Computed values

Task: estimate the r2SCAN+U result for Mo7Si15BAsO48 (P1).
Answer: ρ_calc 3.80 g/cm3 and energy above the convex hull of competing phases 95 meV per atom

Q: What does r2SCAN+rVV10 give for CuHg2Be2InTe6 (C2)?
A: The ρ_calc is 6.64 g/cm3, the energy above the convex hull of competing phases is 14 meV per atom and the atomization energy per atom is 2.89 eV/atom.

Q: What does r2SCAN+U give for Ga3CrO6 (Amm2)?
A: The ρ_calc is 5.65 g/cm3 and the energy above the convex hull of competing phases is 13 meV per atom.

Task: estimate the r2SCAN meta-GGA result for Nb2PtS6 (P-3m1).
Answer: ρ_calc 5.11 g/cm3, energy above the convex hull of competing phases 42 meV per atom, atomization energy per atom 4.95 eV/atom and DOS at the Fermi level 0.42 per eV per atom

Task: estimate the r2SCAN meta-GGA result for LuNi (Pm-3m).
Answer: ρ_calc 11.07 g/cm3, energy above the convex hull of competing phases 33 meV per atom, atomization energy per atom 4.91 eV/atom and DOS at the Fermi level 0.61 per eV per atom

Q: What does r2SCAN meta-GGA give for ThCo2C2 (I4/mmm)?
A: The ρ_calc is 10.54 g/cm3, the atomization energy per atom is 6.23 eV/atom and the DOS at the Fermi level is 0.607 per eV per atom.

Task: estimate the DFT (PBEsol) result for HfZn (Pm-3m).
Answer: ρ_calc 11.73 g/cm3, energy above the convex hull of competing phases 1 meV per atom and DOS at the Fermi level 0.22 per eV per atom

Task: estimate the DFT (PBEsol) result for In3Al3SiS8 (P222).
Answer: ρ_calc 3.40 g/cm3 and energy above the convex hull of competing phases 49 meV per atom

Task: estimate the r2SCAN meta-GGA result for MnFeSb (P4/nmm).
Answer: ρ_calc 7.33 g/cm3, energy above the convex hull of competing phases 115 meV per atom, atomization energy per atom 3.52 eV/atom and DOS at the Fermi level 0.08 per eV per atom

Task: estimate the r2SCAN meta-GGA result for Cs4Rb10Si4Te3F24 (R-3m).
Answer: ρ_calc 3.51 g/cm3, energy above the convex hull of competing phases 8 meV per atom and atomization energy per atom 4.24 eV/atom

Q: What does r2SCAN meta-GGA give for Ti5Ir4 (P-3m1)?
A: The ρ_calc is 12.40 g/cm3, the energy above the convex hull of competing phases is 76 meV per atom, the atomization energy per atom is 6.59 eV/atom and the DOS at the Fermi level is 0.78 per eV per atom.

Task: estimate the r2SCAN meta-GGA result for RuRhIr2Pt2 (P2/m).
Answer: ρ_calc 18.85 g/cm3, energy above the convex hull of competing phases 34 meV per atom, atomization energy per atom 6.24 eV/atom and DOS at the Fermi level 1.07 per eV per atom

Task: estimate the r2SCAN meta-GGA result for AlZr3Si2Se3 (Pmm2).
Answer: ρ_calc 5.78 g/cm3, atomization energy per atom 5.33 eV/atom and DOS at the Fermi level 0.172 per eV per atom

Q: What does r2SCAN meta-GGA give for LuScC (R3)?
A: The ρ_calc is 6.74 g/cm3, the energy above the convex hull of competing phases is 56 meV per atom, the atomization energy per atom is 5.80 eV/atom and the DOS at the Fermi level is 0.40 per eV per atom.

Q: What does r2SCAN+rVV10 give for lutetium oxyselenide (P63/mmc)?
A: The ρ_calc is 9.54 g/cm3, the energy above the convex hull of competing phases is -88 meV per atom and the atomization energy per atom is 6.92 eV/atom.

Q: What does DFT (PBEsol) give for W2Ru3Os3 (P-3m1)?
A: The ρ_calc is 18.28 g/cm3, the energy above the convex hull of competing phases is 7 meV per atom and the DOS at the Fermi level is 0.89 per eV per atom.